Simulation summary

| crystal | space group | theory | result |
|---|---|---|---|
| C16H14N2O10 | P-1 | r2SCAN+rVV10 | per-atom electron population of the occupied C(2p) states 2.5; DOS-weighted average of E − E_VBM over occupied C 2p states -5.24 eV; per-atom electron population of the occupied H(1s) states 0.5; DOS-weighted average of E − E_VBM over occupied H 1s states -6.81 eV; per-atom electron population of the occupied O(2p) states 4.7; DOS-weighted average of E − E_VBM over occupied O 2p states -4.39 eV |
| Zr₃NbSn₂C₂ | #156 | r2SCAN | lightness in the CIE L*a*b* color space 74; color coordinate a* 0.00; yellowness (b*) -1; CIELAB chroma 1 |
| Mn6Ga2CN | Fm-3m | r2SCAN | unscreened Drude plasma energy 1.72 eV; lowest plasmon energy 15.52 eV; solar absorptance αs (opaque) 47 %; fraction of daylight transmitted by a 10-nm-thick film 20 %; mean imaginary part of the interband dielectric function from 800 to 2500 nm 30 |
| Ni₄AlSi₃ | #146 | r2SCAN | per-atom electron population of the occupied Ni(3d) states 8.9; occupied Ni 3d band center relative to the Fermi level -3.21 eV; per-atom electron population of the occupied Al(3p) states 2.4; occupied Al 3p band center relative to the Fermi level -5.73 eV; per-atom electron population of the occupied Si(3p) states 3.0; occupied Si 3p band center relative to the Fermi level -5.71 eV |
| RaLa₂FeS₅ | #140 | r2SCAN | energy offset ΔE to the next same-spin valence band 0.06 eV |
| BaCa₂Bi₂ | #164 | r2SCAN+rVV10 | elastic constant C11 53.5 GPa; elastic constant C12 23.3 GPa; elastic constant C13 20.5 GPa; elastic constant C33 40.3 GPa; elastic constant C44 24.1 GPa; elastic constant C14 1.5 GPa |
| Hf4Ni7Ge6 | Im-3m | r2SCAN | intraband plasma frequency 2.42 eV; root mean square (RMS) electron velocity on the Fermi surface 2.13 ×10⁵ m/s; resistivity–mean free path product (ρλ) 20.0 ×10⁻¹⁶ Ω m²; transport spin polarization 31 % |
| BaMgFeF₇ | #14 | r2SCAN+U | enthalpy of formation -3.50 eV per atom |
| Mg(H₂PO₄)₂·2H₂O | #14 | r2SCAN + SOC | energy separation of the spin-split valence bands 0.00 meV; linear spin-splitting coefficient for holes 0.00 eV Å; spin-splitting energy ΔE (CB) 0.00 meV; conduction band spin splitting parameter αc 0.00 eV Å |
| Y₂MgAu₃ | #164 | r2SCAN | average partial charge on yttrium by Bader partitioning 1.76 e; average partial charge on magnesium by Bader partitioning 1.54 e; average partial charge on gold by Bader partitioning -1.69 e |
| KIn2I3 | I4/mmm | r2SCAN+rVV10 | enthalpy of formation -0.87 eV per atom |
| AgGa₃Al | #51 | r2SCAN | lightness in the CIE L*a*b* color space 91; color coordinate a* 1; yellowness (b*) 0.00; CIELAB chroma 1 |
| Tl₂PO₃ | #61 | r2SCAN | average partial charge on thallium by Bader partitioning 0.76 e; average partial charge on phosphorus by Bader partitioning 3.02 e; average partial charge on oxygen by Bader partitioning -1.51 e |
| V₃AlB₄ | #47 | r2SCAN | interband ε2 at 3 eV 16; interband ε2 at 5 eV 10 |
| Ca₂PdSi₂ | #127 | r2SCAN | average partial charge on calcium by Bader partitioning 1.32 e; average partial charge on palladium by Bader partitioning -0.96 e; average partial charge on silicon by Bader partitioning -0.84 e |
| Sr5Pd3 | I4/mcm | r2SCAN | lightness in the CIE L*a*b* color space 75; color coordinate a* 3; yellowness (b*) 2; CIELAB chroma 4 |